Task: estimate the r²SCAN result for CaGe₂S₄ (Pnma, no. 62).
Answer: bulk/shear modulus ratio 2.33, longitudinal elastic wave velocity (vl) 4.84 km/s, shear sound velocity 2.53 km/s, vm 2.83 km/s, Debye temperature 291 K and κ_min 0.66 W/m-K

Q: What does r²SCAN give for Ba₄CaSn₃O₁₂ (Im3̄m, no. 229) (remark: metallic, and in good metals electrons carry most of the heat)?
A: The bulk/shear modulus ratio is 1.96, the longitudinal elastic wave velocity (vl) is 5.73 km/s, the shear sound velocity is 3.16 km/s, the vm is 3.52 km/s, the Debye temperature is 425 K and the κ_min is 1.1 W/m-K.

Task: estimate the r²SCAN result for Sr13Al6Si8O (C2/m) (remark: metallic, and in good metals electrons carry most of the heat).
Answer: bulk/shear modulus ratio 1.39, longitudinal elastic wave velocity (vl) 5.18 km/s, shear sound velocity 3.14 km/s, vm 3.47 km/s, Debye temperature 339 K and κ_min 0.69 W/m-K

Q: What does r²SCAN+rVV10 give for BaAg₂AsSe₄ (I222, no. 23) (remark: metallic, and in good metals electrons carry most of the heat)?
A: The bulk/shear modulus ratio is 3.81, the longitudinal elastic wave velocity (vl) is 3.02 km/s, the shear sound velocity is 1.33 km/s, the vm is 1.50 km/s, the Debye temperature is 150 K and the κ_min is 0.35 W/m-K.

Task: estimate the r²SCAN result for ZrCo₄Rh (F4̄3m, no. 216) (remark: metallic, and in good metals electrons carry most of the heat).
Answer: bulk/shear modulus ratio 2.65, longitudinal elastic wave velocity (vl) 5.75 km/s, shear sound velocity 2.88 km/s, vm 3.23 km/s, Debye temperature 410 K and κ_min 1.2 W/m-K

Task: estimate the r²SCAN result for Zr₂NiPdAg₂In₂ (P4̄m2, no. 115) (remark: metallic, and in good metals electrons carry most of the heat).
Answer: bulk/shear modulus ratio 3.78, longitudinal elastic wave velocity (vl) 4.42 km/s, shear sound velocity 1.96 km/s, vm 2.21 km/s, Debye temperature 251 K and κ_min 0.68 W/m-K

Q: What does r²SCAN+U+rVV10 give for Rb₂MnCl₆ (Fm3̄m, no. 225)?
A: The bulk/shear modulus ratio is 1.79, the longitudinal elastic wave velocity (vl) is 3.28 km/s, the shear sound velocity is 1.85 km/s, the vm is 2.06 km/s, the Debye temperature is 208 K and the κ_min is 0.45 W/m-K.

Task: estimate the r²SCAN result for SrHf(PO₄)₂ (C2/m, no. 12).
Answer: bulk/shear modulus ratio 1.55, longitudinal elastic wave velocity (vl) 5.27 km/s, shear sound velocity 3.10 km/s, vm 3.44 km/s, Debye temperature 426 K and κ_min 1.1 W/m-K

Q: What does r²SCAN give for AgVS₂ (P6₃/mmc, no. 194)?
A: The bulk/shear modulus ratio is 2.10, the longitudinal elastic wave velocity (vl) is 4.78 km/s, the shear sound velocity is 2.58 km/s, the vm is 2.88 km/s, the Debye temperature is 330 K and the κ_min is 0.82 W/m-K.

Task: estimate the r²SCAN result for CaGdO₂ (R3̄m, no. 166) (remark: metallic, and in good metals electrons carry most of the heat).
Answer: bulk/shear modulus ratio 1.65, longitudinal elastic wave velocity (vl) 6.01 km/s, shear sound velocity 3.48 km/s, vm 3.86 km/s, Debye temperature 476 K and κ_min 1.2 W/m-K

Task: estimate the r²SCAN+rVV10 result for BaAg₂GeTe₃S (P1, no. 1).
Answer: bulk/shear modulus ratio 2.55, longitudinal elastic wave velocity (vl) 2.78 km/s, shear sound velocity 1.41 km/s, vm 1.58 km/s, Debye temperature 152 K and κ_min 0.32 W/m-K

Q: What does r²SCAN give for MgPt₂Si (Cmcm, no. 63) (remark: metallic, and in good metals electrons carry most of the heat)?
A: The bulk/shear modulus ratio is 2.64, the longitudinal elastic wave velocity (vl) is 4.45 km/s, the shear sound velocity is 2.23 km/s, the vm is 2.51 km/s, the Debye temperature is 300 K and the κ_min is 0.80 W/m-K.

Q: What does r²SCAN+U give for NiV₂(PO₄)₃ (P1̄, no. 2)?
A: The bulk/shear modulus ratio is 2.55, the longitudinal elastic wave velocity (vl) is 8.11 km/s, the shear sound velocity is 4.12 km/s, the vm is 4.61 km/s, the Debye temperature is 603 K and the κ_min is 1.8 W/m-K.

Task: estimate the r²SCAN result for RhP₃O₉ (P1̄, no. 2).
Answer: bulk/shear modulus ratio 0.82, longitudinal elastic wave velocity (vl) 4.73 km/s, shear sound velocity 3.22 km/s, vm 3.51 km/s, Debye temperature 436 K and κ_min 1.1 W/m-K

Q: What does r²SCAN+rVV10 give for Pt2IrSe6 (C2/m) (remark: metallic, and in good metals electrons carry most of the heat)?
A: The bulk/shear modulus ratio is 3.59, the longitudinal elastic wave velocity (vl) is 2.89 km/s, the shear sound velocity is 1.30 km/s, the vm is 1.47 km/s, the Debye temperature is 157 K and the κ_min is 0.39 W/m-K.

Task: estimate the r²SCAN+rVV10 result for Cs₄HgSb₂ (R3̄m, no. 166).
Answer: bulk/shear modulus ratio 2.71, longitudinal elastic wave velocity (vl) 2.03 km/s, shear sound velocity 1.01 km/s, vm 1.13 km/s, Debye temperature 89 K and κ_min 0.16 W/m-K